Calculated properties

Compound & Space group & Case & Functional & Remark & Result & experiment \\
\hline
tetragonal platinum nickel silicide (PtNiSi₂) & P4mm & (110) surface, film thickness 9.2 Å & DFT-PBE & - & electronic DOS in a window of about ±0.2 eV centered on the Fermi energy 0.210 states/eV per atom & - \\
Mo-Sn compound Mo₃Sn & - & slab cut parallel to the (0001) plane, ~9 Å thick, outermost Sn replaced by Si & DFT (LDA) & - & electronic DOS in a window of about ±0.2 eV centered on the Fermi energy 0.530 states/eV per atom & - \\
Zr2NbCN2 & Imm2 & (010) surface, 4.5 Å film & DFT-r2SCAN & - & electronic DOS in a window of about ±0.2 eV centered on the Fermi energy 0.413 states/eV per atom & - \\
In2TeSe & P4/mmm & (110) surface, 15.3 Å film & AM05 & - & electronic DOS in a window of about ±0.2 eV centered on the Fermi energy 0.516 states/eV per atom & - \\
(110)-oriented tetragonal Mn-Fe-Pd-Ni compound MnFePdNi surface & P4mm & film thickness 5.7 Å & DFT-PBEsol & - & electronic DOS in a window of about ±0.2 eV centered on the Fermi energy 0.810 states/eV per atom; spin polarization ratio near the Fermi energy -53.04 %; largest single-site spin moment (m_max) 3.951 μB & - \\
CoNiSi & Pmn21 & (100) surface, 5.5 Å film & DFT-r2SCAN & - & electronic DOS in a window of about ±0.2 eV centered on the Fermi energy 1.150 states/eV per atom & - \\
B20 manganese monosilicide & P2₁3 & - & DFT-PBEsol & - & electronic DOS in a window of about ±0.2 eV centered on the Fermi energy 0.680 states/eV per atom; spin polarization ratio near the Fermi energy -37.10 %; largest single-site spin moment (m_max) 0.910 μB & ordered moment = 0.4 μB (B20, for Mn, approximate, low-temperature helical phase) \\
TiBr3 & P-1 & - & DFT (LDA) & - & electronic DOS in a window of about ±0.2 eV centered on the Fermi energy 0.608 states/eV per atom; spin polarization ratio near the Fermi energy 99.39 %; largest single-site spin moment (m_max) 1.060 μB & - \\
Ni-Zn-Ga compound Ni₂ZnGa & - & slab cut parallel to the (110) plane, ~8 Å thick, outermost Ga replaced by In & DFT-PBE & - & electronic DOS in a window of about ±0.2 eV centered on the Fermi energy 0.549 states/eV per atom & - \\
orthorhombic Co-Pt-Ni compound CoPt₂Ni & Pmmm & - & AM05 & - & electronic DOS in a window of about ±0.2 eV centered on the Fermi energy 1.206 states/eV per atom; mean Fermi speed 3.062 10⁵ m/s; spin polarization ratio near the Fermi energy -55.45 %; largest single-site spin moment (m_max) 1.957 μB & - \\
(001)-oriented cubic manganese disulfide surface & Pa-3 & film thickness 5.5 Å & DFT-PBE & doubtful & electronic DOS in a window of about ±0.2 eV centered on the Fermi energy 0.173 states/eV per atom; spin polarization ratio near the Fermi energy -99.38 % & - \\
Ti3CN2 & P-3m1 & - & DFT-PBE & - & electronic DOS in a window of about ±0.2 eV centered on the Fermi energy 0.385 states/eV per atom; Voigt–Reuss–Hill shear modulus 191.4 GPa; VRH Young's modulus 463.9 GPa; elastic stiffness constant C11 518.2 GPa; elastic stiffness constant C12 137.6 GPa; elastic stiffness constant C13 149.9 GPa & - \\
PdPtSbSn & P3m1 & - & RPBE & - & electronic DOS in a window of about ±0.2 eV centered on the Fermi energy 0.442 states/eV per atom; mean Fermi speed 7.106 10⁵ m/s & - \\
(001)-oriented monoclinic Cu-Au compound CuAu₂ surface & C2/c & film thickness 11.4 Å & DFT (LDA) & - & electronic DOS in a window of about ±0.2 eV centered on the Fermi energy 0.302 states/eV per atom & - \\
(100)-oriented monoclinic PdCoGeSi surface & P2₁ & film thickness 9.4 Å & DFT-PBE & - & electronic DOS in a window of about ±0.2 eV centered on the Fermi energy 0.483 states/eV per atom & - \\
β-Sn & I41/amd & (100) surface, 14.5 Å film & PBE+SOC & - & electronic DOS in a window of about ±0.2 eV centered on the Fermi energy 0.512 states/eV per atom & - \\
manganese aluminum antimonide (Mn₂AlSb) & - & slab cut parallel to the (100) plane, ≈10-Å-thick layer with the outermost Sb substituted by Bi, indices in the ordered crystal's lattice basis & DFT-PBE & - & electronic DOS in a window of about ±0.2 eV centered on the Fermi energy 0.745 states/eV per atom; spin polarization ratio near the Fermi energy -47.53 %; largest single-site spin moment (m_max) 3.340 μB & - \\
orthorhombic zirconium platinum germanide (ZrPtGe₂) & Pmn2₁ & (100) surface, film thickness 8.2 Å & DFT-r2SCAN & - & electronic DOS in a window of about ±0.2 eV centered on the Fermi energy 0.475 states/eV per atom & - \\
(110)-oriented tetragonal Fe-Co-Ni compound Fe₂CoNi surface & P4/mmm & film thickness 4.0 Å & DFT-PBE & - & electronic DOS in a window of about ±0.2 eV centered on the Fermi energy 0.684 states/eV per atom; spin polarization ratio near the Fermi energy -56.49 %; largest single-site spin moment (m_max) 2.904 μB & - \\
(11-20)-oriented rhombohedral Cu-Zn compound CuZn surface & R-3m & film thickness 5.2 Å & DFT-PBEsol & - & electronic DOS in a window of about ±0.2 eV centered on the Fermi energy 0.333 states/eV per atom & - \\
C16 Zr2Ni & I4/mcm & (101) surface, 10.2 Å film & PW91 & - & electronic DOS in a window of about ±0.2 eV centered on the Fermi energy 1.199 states/eV per atom & - \\
(110)-oriented L10 ZnNi surface & P4/mmm & film thickness 3.8 Å & DFT-PBE & doubtful & electronic DOS in a window of about ±0.2 eV centered on the Fermi energy 0.518 states/eV per atom & - \\
(0001)-oriented hcp cobalt surface & - & film thickness 6.0 Å & DFT-PBEsol & - & electronic DOS in a window of about ±0.2 eV centered on the Fermi energy 1.206 states/eV per atom; spin polarization ratio near the Fermi energy -74.70 %; largest single-site spin moment (m_max) 1.798 μB & - \\
Mo & - & (111) film, about 8 Å thick, with W for the outermost Mo & DFT-PBE & - & electronic DOS in a window of about ±0.2 eV centered on the Fermi energy 0.659 states/eV per atom & - \\